DFT results

Si3As4 [P-43m] by r2SCAN => per-atom electron population of the occupied Si(3p) states 2.5, per-atom electron population of the occupied As(4s) states 1.6, mean energy of the filled arsenic 4s states measured from the valence band edge -10.61 eV, per-atom electron population of the occupied As(4p) states 3.5, mean energy of the filled arsenic 4p states measured from the valence band edge -3.29 eV
η-Cu2Ti4O by r2SCAN => per-atom electron population of the occupied Ti(3d) states 2.9, band center ε_3d − E_F of occupied Ti states -1.83 eV, per-atom electron population of the occupied Cu(3d) states 9.6, band center ε_3d − E_F of occupied Cu states -3.88 eV, per-atom electron population of the occupied O(2p) states 4.9, band center ε_2p − E_F of occupied O states -7.42 eV
BaFeCr2O8 [C2/m] by r2SCAN+U => per-atom electron population of the occupied O(2p) states 4.8, mean energy of the filled oxygen 2p states measured from the valence band edge -4.25 eV
CoFe5Si2 [P-4m2] by r2SCAN => per-atom electron population of the occupied Fe(3d) states 6.9, band center ε_3d − E_F of occupied Fe states -2.59 eV, per-atom electron population of the occupied Co(3d) states 8.0, band center ε_3d − E_F of occupied Co states -2.32 eV, per-atom electron population of the occupied Si(3p) states 3.2, band center ε_3p − E_F of occupied Si states -4.79 eV
Ta4Mn2Zn3O16 [P1] by r2SCAN+U => per-atom electron population of the occupied O(2p) states 5.0, mean energy of the filled oxygen 2p states measured from the valence band edge -2.98 eV
SnAu10Ba [Pmmm] by r2SCAN => per-atom electron population of the occupied Sn(5p) states 2.5, band center ε_5p − E_F of occupied Sn states -3.03 eV
SnCs2IBr5 [I4mm] by r2SCAN+rVV10 => per-atom electron population of the occupied Cs(5p) states 6.0, mean energy of the filled cesium 5p states measured from the valence band edge -6.86 eV, per-atom electron population of the occupied Sn(5s) states 1.2, mean energy of the filled tin 5s states measured from the valence band edge -7.49 eV, per-atom electron population of the occupied Sn(5p) states 1.9, per-atom electron population of the occupied I(5p) states 5.3
WRbCs2F6 [Fm-3m] by r2SCAN+U => per-atom electron population of the occupied Cs(5p) states 6.0, mean energy of the filled cesium 5p states measured from the valence band edge -8.62 eV, per-atom electron population of the occupied Rb(4p) states 6.0, mean energy of the filled rubidium 4p states measured from the valence band edge -10.42 eV, per-atom electron population of the occupied W(5d) states 3.8, mean energy of the filled tungsten 5d states measured from the valence band edge -2.46 eV
Ba2Pd4ZnSb3 [P-4m2] by r2SCAN => per-atom electron population of the occupied Ba(5p) states 6.0, band center ε_5p − E_F of occupied Ba states -13.42 eV, per-atom electron population of the occupied Pd(4d) states 9.4, band center ε_4d − E_F of occupied Pd states -3.10 eV, per-atom electron population of the occupied Zn(3d) states 10, band center ε_3d − E_F of occupied Zn states -7.44 eV
Te3SeO8 [P-1] by r2SCAN+rVV10 => per-atom electron population of the occupied Te(5s) states 1.5, mean energy of the filled tellurium 5s states measured from the valence band edge -8.48 eV, per-atom electron population of the occupied Te(5p) states 1.8, mean energy of the filled tellurium 5p states measured from the valence band edge -4.96 eV, per-atom electron population of the occupied Se(4p) states 2.1, mean energy of the filled selenium 4p states measured from the valence band edge -4.86 eV
PtTi2ScN [I4/mcm] by r2SCAN => per-atom electron population of the occupied Sc(3d) states 1.8, band center ε_3d − E_F of occupied Sc states -2.79 eV, per-atom electron population of the occupied Ti(3d) states 2.7, band center ε_3d − E_F of occupied Ti states -2.29 eV, per-atom electron population of the occupied Pt(5d) states 8.9, band center ε_5d − E_F of occupied Pt states -3.98 eV
Th2TlRb3S6 [C2/m] by r2SCAN+rVV10 => per-atom electron population of the occupied Rb(4p) states 6.0, mean energy of the filled rubidium 4p states measured from the valence band edge -10.83 eV, per-atom electron population of the occupied Tl(6s) states 1.9, mean energy of the filled thallium 6s states measured from the valence band edge -3.80 eV, per-atom electron population of the occupied Tl(6p) states 1.0, per-atom electron population of the occupied Th(6d) states 2.2
ZnNi2CoN [P4/mmm] by r2SCAN => per-atom electron population of the occupied Co(3d) states 7.8, band center ε_3d − E_F of occupied Co states -2.42 eV, per-atom electron population of the occupied Ni(3d) states 8.8, band center ε_3d − E_F of occupied Ni states -2.07 eV, per-atom electron population of the occupied Zn(3d) states 10, band center ε_3d − E_F of occupied Zn states -7.45 eV
GaZrSc [P63/mmc] by r2SCAN => per-atom electron population of the occupied Ga(4p) states 2.7, band center ε_4p − E_F of occupied Ga states -1.90 eV
Ir4Ti3Ba2O18 [P21/c] by r2SCAN => per-atom electron population of the occupied O(2p) states 4.9, mean energy of the filled oxygen 2p states measured from the valence band edge -3.86 eV
GaRa2GeN [P21/m] by r2SCAN+rVV10 => per-atom electron population of the occupied Ga(4s) states 1.1, mean energy of the filled gallium 4s states measured from the valence band edge -6.65 eV, per-atom electron population of the occupied Ga(4p) states 1.8, mean energy of the filled gallium 4p states measured from the valence band edge -3.13 eV, per-atom electron population of the occupied Ge(4s) states 1.5, mean energy of the filled germanium 4s states measured from the valence band edge -7.57 eV
IrV2Ge [P21/m] by r2SCAN => per-atom electron population of the occupied V(3d) states 3.9, band center ε_3d − E_F of occupied V states -2.17 eV, per-atom electron population of the occupied Ir(5d) states 8.0, band center ε_5d − E_F of occupied Ir states -3.73 eV, per-atom electron population of the occupied Ge(4s) states 1.4, band center ε_4s − E_F of occupied Ge states -10.21 eV
C6H14CuN8O10 [P-1] by r2SCAN+rVV10 => per-atom electron population of the occupied Cu(3d) states 9.2, mean energy of the filled copper 3d states measured from the valence band edge -2.15 eV, per-atom electron population of the occupied C(2p) states 2.1, mean energy of the filled carbon 2p states measured from the valence band edge -6.34 eV, per-atom electron population of the occupied O(2p) states 4.6, mean energy of the filled oxygen 2p states measured from the valence band edge -3.86 eV
ZrP5 [P21/m] by r2SCAN => per-atom electron population of the occupied Zr(4d) states 3.0, band center ε_4d − E_F of occupied Zr states -3.00 eV, per-atom electron population of the occupied P(3p) states 3.4, band center ε_3p − E_F of occupied P states -4.83 eV
Ba2PAt [R-3m] by r2SCAN+rVV10 => per-atom electron population of the occupied Ba(5p) states 6.0, mean energy of the filled barium 5p states measured from the valence band edge -12.74 eV, per-atom electron population of the occupied P(3p) states 5.0, mean energy of the filled phosphorus 3p states measured from the valence band edge -0.29 eV, per-atom electron population of the occupied At(6p) states 5.7, mean energy of the filled astatine 6p states measured from the valence band edge -3.03 eV
Ge2IrTe2Se2 [C2/m] by r2SCAN+rVV10 => per-atom electron population of the occupied Ge(4s) states 1.5, band center ε_4s − E_F of occupied Ge states -8.46 eV, per-atom electron population of the occupied Ge(4p) states 2.4, per-atom electron population of the occupied Ir(5d) states 8.1, band center ε_5d − E_F of occupied Ir states -2.93 eV, per-atom electron population of the occupied Te(5s) states 1.8
CuY3 [Pnma] by r2SCAN => per-atom electron population of the occupied Y(4d) states 2.1, band center ε_4d − E_F of occupied Y states -1.16 eV, per-atom electron population of the occupied Cu(3d) states 9.7, band center ε_3d − E_F of occupied Cu states -3.40 eV
C21H15BiO6 [R3] by r2SCAN+rVV10 => per-atom electron population of the occupied Bi(6p) states 1.3, mean energy of the filled bismuth 6p states measured from the valence band edge -3.63 eV, per-atom electron population of the occupied O(2p) states 4.7, mean energy of the filled oxygen 2p states measured from the valence band edge -3.29 eV
Al6Ga2Co [P-62m] by r2SCAN => per-atom electron population of the occupied Al(3p) states 2.0, band center ε_3p − E_F of occupied Al states -4.33 eV
CsCdCo2Cl8 [P-1] by r2SCAN+U+rVV10 => per-atom electron population of the occupied Cs(5p) states 6.0, mean energy of the filled cesium 5p states measured from the valence band edge -6.17 eV, per-atom electron population of the occupied Cd(4d) states 10, mean energy of the filled cadmium 4d states measured from the valence band edge -7.00 eV, per-atom electron population of the occupied Co(3d) states 7.1, mean energy of the filled cobalt 3d states measured from the valence band edge -3.52 eV
TaAgCaS4 [Cmcm] by r2SCAN+rVV10 => per-atom electron population of the occupied Ag(4d) states 9.8, mean energy of the filled silver 4d states measured from the valence band edge -2.95 eV, per-atom electron population of the occupied Ta(5d) states 3.6, per-atom electron population of the occupied S(3p) states 4.8, mean energy of the filled sulfur 3p states measured from the valence band edge -2.32 eV
Cd3(TeO3)2Br2 [C2/m] by r2SCAN+rVV10 => per-atom electron population of the occupied Br(4p) states 5.7, mean energy of the filled bromine 4p states measured from the valence band edge -1.43 eV, per-atom electron population of the occupied O(2p) states 5.1, mean energy of the filled oxygen 2p states measured from the valence band edge -2.63 eV
Mg3Ir3Ga2B [P-62m] by r2SCAN => per-atom electron population of the occupied Ir(5d) states 8.2, band center ε_5d − E_F of occupied Ir states -3.19 eV, per-atom electron population of the occupied Ga(4s) states 1.4, band center ε_4s − E_F of occupied Ga states -7.26 eV, per-atom electron population of the occupied Ga(4p) states 2.9, band center ε_4p − E_F of occupied Ga states -3.62 eV
K5IBr4 [I4/mmm] by r2SCAN+rVV10 => per-atom electron population of the occupied K(3p) states 6.0, mean energy of the filled potassium 3p states measured from the valence band edge -11.94 eV, per-atom electron population of the occupied I(5p) states 5.7, mean energy of the filled iodine 5p states measured from the valence band edge -0.53 eV, per-atom electron population of the occupied Br(4p) states 5.8, mean energy of the filled bromine 4p states measured from the valence band edge -0.91 eV
TaNb2Sn [P42/mmc] by r2SCAN => per-atom electron population of the occupied Ta(5d) states 4.0, band center ε_5d − E_F of occupied Ta states -1.84 eV, per-atom electron population of the occupied Nb(4d) states 4.3, band center ε_4d − E_F of occupied Nb states -1.82 eV, per-atom electron population of the occupied Sn(5s) states 1.2, band center ε_5s − E_F of occupied Sn states -8.42 eV
LaTaO4 [P2/c] by r2SCAN => per-atom electron population of the occupied La(5d) states 1.1, mean energy of the filled lanthanum 5d states measured from the valence band edge -2.63 eV, per-atom electron population of the occupied La(4f) states 0.2, mean energy of the filled lanthanum 4f states measured from the valence band edge -1.62 eV, per-atom electron population of the occupied Ta(5d) states 2.3, mean energy of the filled tantalum 5d states measured from the valence band edge -3.29 eV
B-type lutetium oxide by r2SCAN => per-atom electron population of the occupied Lu(5d) states 1.2, mean energy of the filled lutetium 5d states measured from the valence band edge -2.68 eV, per-atom electron population of the occupied Lu(4f) states 14, mean energy of the filled lutetium 4f states measured from the valence band edge -1.75 eV, per-atom electron population of the occupied O(2p) states 4.9, mean energy of the filled oxygen 2p states measured from the valence band edge -2.09 eV